Calculated properties

orthorhombic K3AgCl4 [Cmmm]
functional: r2SCAN+D4
electron effective mass: 0.45 m_e

rhombohedral MgCdZnTeO6 [R3]
functional: SevenNet-l3i5 (machine-learned potential)
bulk modulus: 125 GPa

hexagonal MgZn2S3 [P6_3mc], keeping the CdZn2S3 lattice
functional: r2SCAN meta-GGA
calculated band gap: 2.8 eV

trigonal GaAlSb2 [P3m1], +2% strain along [0001], no Poisson relaxation
functional: HSE06 hybrid DFT
calculated band gap: 0.8 eV